According to r2SCAN, MgTi₂FeIr₂Ga₂ [P4̄m2] has a field gradient Vzz (Mg) of 0.22 ×10²¹ V/m², a field gradient's asymmetry (Mg) of 0.00, a quadrupole coupling size (Mg) of 1.05 MHz, a highest NQR line (Mg) of 0.316 MHz, a field gradient Vzz (Ti) of -1.39 ×10²¹ V/m² and a field gradient's asymmetry (Ti) of 0.80.
According to r2SCAN, MgAg2Zn [I-4m2] has a field gradient Vzz (Mg) of 0.52 ×10²¹ V/m², a field gradient's asymmetry (Mg) of 0.00, a quadrupole coupling size (Mg) of 2.50 MHz, a highest NQR line (Mg) of 0.750 MHz, a field gradient Vzz (Zn) of -0.33 ×10²¹ V/m² and a field gradient's asymmetry (Zn) of 0.00.